HSEsol gives NiBi2 (space group C2/m, monoclinic) (pressurized to 1 GPa) a calculated band gap of 0.00 eV. HISS predicts that orthorhombic LaGaO3 (space group Pnma, orthorhombic) ((001)-plane biaxial strain: +0.75%) has a calculated band gap of 6.41 eV. Experiment gives unstrained LaGaO3 (orthorhombic perovskite, Pnma) a band gap of 4.4 eV.